Calculated properties

crystal & case & method & result \\
\hline
antipolar orthorhombic (Pbca) Hf0.5Zr0.5O2 doped with 6.25 cat.% Sc, charge-compensated by oxygen vacancies on 1.56% of the O sites & on a (111) polar-phase template at +2% epitaxial strain, in its own energetically favored orientation, one Hf15Zr15Sc2O63 quasirandom configuration & r2SCAN+rVV10 & average Bader charge per Sc atom 2.12 e; average Bader charge per Hf atom 2.73 e; average Bader charge per Zr atom 2.69 e; average Bader charge per O atom -1.36 e \\
P21/c ZrO2 with 6.25% of the cations replaced by Sc, charge-balanced by O vacancies at 1.56% site concentration & on a (111) polar-phase template at +2% epitaxial strain, in its own energetically favored orientation, one Zr30Sc2O63 quasirandom configuration & r2SCAN+rVV10 & average Bader charge per Sc atom 2.11 e; average Bader charge per Zr atom 2.68 e; average Bader charge per O atom -1.34 e \\